First-principles data

a P vacancy near the interface of Al2O3 on In-terminated InP(001), 2.0 Å into the InP from interface 1, the upper cation-terminated (001) face of InP against Al2O3, at a site bonded to 4 In by HISS (remark: one site in one model; shallow levels aren't counted; includes a wider rearrangement of the stack; a charge may be bound only by the small cell) => stable charge with the Fermi level at the VBM of InP 3 e, stable charge with the Fermi level at the CBM of InP -1 e